Simulation summary

[r²SCAN] Ru2Si (Pnma), at 300 K (remark: metallic, and in good metals electrons carry most of the heat; the lattice part leaves out scattering by electrons, so may be too high): electronic thermal conductivity from the Wiedemann–Franz law at 300 K = 19 W/mK, phonon thermal conductivity = 8.0 W/mK, isotope-pure lattice thermal conductivity (LTC) = 8.2 W/mK, lattice thermal conductivity of a polycrystal with 100 nm grains = 5.5 W/mK, phonon thermal diffusivity = 2.8 mm²/s, isochoric heat capacity Cv = 2.86 MJ/(m³ K), specific-heat-weighted anharmonic phonon linewidth in percent of frequency = 1.2
[r²SCAN] L10 NiPt, calculated at 300 K (remark: metallic, and in good metals electrons carry most of the heat; the lattice part leaves out scattering by electrons, so may be too high): electronic thermal conductivity at 300 K from the Wiedemann–Franz law (PBEsol) = 170 W/mK, phonon thermal conductivity = 6.7 W/mK, isotope-pure lattice thermal conductivity (LTC) = 6.7 W/mK, lattice thermal conductivity of a polycrystal with 100 nm grains = 5.1 W/mK, phonon thermal diffusivity = 2.2 mm²/s, isochoric heat capacity Cv = 3.00 MJ/(m³ K), specific-heat-weighted anharmonic phonon linewidth in percent of frequency = 2.0
[r²SCAN] Co-Ru compound Co3Ru (P-6m2, no. 187), calculated at 300 K (remark: metallic, and in good metals electrons carry most of the heat; the lattice part leaves out scattering by electrons, so may be too high): electronic thermal conductivity at 300 K from the Wiedemann–Franz law (PBEsol) = 46 W/mK, phonon thermal conductivity = 8.4 W/mK, isotope-pure lattice thermal conductivity (LTC) = 8.5 W/mK, lattice thermal conductivity of a polycrystal with 100 nm grains = 7.1 W/mK, phonon thermal diffusivity = 2.5 mm²/s, isochoric heat capacity Cv = 3.34 MJ/(m³ K), specific-heat-weighted anharmonic phonon linewidth in percent of frequency = 1.5
[r²SCAN] Ta-Pd compound TaPd2 (Immm, no. 71), calculated at 300 K (remark: metallic, and in good metals electrons carry most of the heat; the lattice part leaves out scattering by electrons, so may be too high): electronic thermal conductivity from the Wiedemann–Franz law at 300 K = 47 W/mK, a-axis lattice thermal conductivity = 12 W/mK, κph ∥ b = 12 W/mK, κ_lat (c axis) = 8.8 W/mK
[r²SCAN] zirconium telluride Zr5Te4 (I4/m, no. 87), calculated at 300 K (remark: metallic, and in good metals electrons carry most of the heat; the lattice part leaves out scattering by electrons, so may be too high): electronic thermal conductivity from the Wiedemann–Franz law at 300 K = 8.9 W/mK, a-axis lattice thermal conductivity = 4.1 W/mK, κph ∥ b = 4.1 W/mK, κ_lat (c axis) = 6.8 W/mK
[r²SCAN] Cu3Sn (P63/mmc), at 300 K (remark: metallic, and in good metals electrons carry most of the heat; the lattice part leaves out scattering by electrons, so may be too high): electronic thermal conductivity from the Wiedemann–Franz law at 300 K = 100 W/mK, a-axis lattice thermal conductivity = 1.5 W/mK, κph ∥ b = 1.5 W/mK, κ_lat (c axis) = 2.8 W/mK [experiment: Cu3Sn (phase not stated): thermal conductivity = 70.4 W/(m K)]
[r²SCAN] D019 MoRh3 (P63/mmc, no. 194), calculated at 300 K (remark: metallic, and in good metals electrons carry most of the heat; the lattice part leaves out scattering by electrons, so may be too high): electronic thermal conductivity from the Wiedemann–Franz law at 300 K = 37 W/mK, phonon thermal conductivity = 18 W/mK, isotope-pure lattice thermal conductivity (LTC) = 21 W/mK, lattice thermal conductivity of a polycrystal with 100 nm grains = 14 W/mK, phonon thermal diffusivity = 6.7 mm²/s, isochoric heat capacity Cv = 2.77 MJ/(m³ K), specific-heat-weighted anharmonic phonon linewidth in percent of frequency = 0.35
[r²SCAN] niobium germanide Nb5Ge3 (I4/mcm, no. 140), calculated at 300 K (remark: metallic, and in good metals electrons carry most of the heat; the lattice part leaves out scattering by electrons, so may be too high): electronic thermal conductivity from the Wiedemann–Franz law at 300 K = 21 W/mK, a-axis lattice thermal conductivity = 13 W/mK, κph ∥ b = 13 W/mK, κ_lat (c axis) = 10 W/mK